Computed values

At the B2GP-PLYP-D3(BJ)//ωB97X-D3(BJ) level, gas-phase negative ion formation via e⁻ + AlClI → AlI + Cl⁻ (remark: not checked against measurements) shows a thermochemical threshold at 0 K of -0.45 eV.
At the RPBE level, SrNi2Ge [P63/mmc] shows a lattice parameter a of 4.1803 Å and a lattice parameter c of 10.6895 Å.
According to harmonic transition-state theory on r2SCAN+rVV10//rev-vdW-DF2, splitting of chemisorbed SiBr₄ into adsorbed SiBr₃ and a bromine adatom on Si-terminated NbSi₂(101̄2) (remark: the same calculation in rev-vdW-DF2 missed its lab check on barriers) has a 200 °C forward rate constant, log10(k/s⁻¹) of 8.7, a 300 °C forward rate constant, log10(k/s⁻¹) of 9.4, a 400 °C forward rate constant, log10(k/s⁻¹) of 9.9, a lg(k_rev/s⁻¹) at 300 °C, site-normalised, unit coverages of -3.9 and a log10 of the reactive uptake coefficient per gas-surface collision at T = 300 °C of -3.1.
According to HISS, the hafnium vacancy (VHf) in ferroelectric orthorhombic hafnium(IV) oxide (net spin 1 μB at charge -3 and 0 μB at charge -4, in a metastable form at charge -4) (remark: one charge is never the lowest (negative U); such values missed their lab check) has an E_em for electron capture at q = -3 (vertical, if radiative) of 2.66 eV, a vertical excitation energy from the defect level to the CBM, initial charge state -4 of 6.13 eV, a vertical PL energy, valence band hole captured by the defect at q = -4 of 0.84 eV and an E_opt (vertical), hole photoionization to the valence band from charge -3 of 4.31 eV.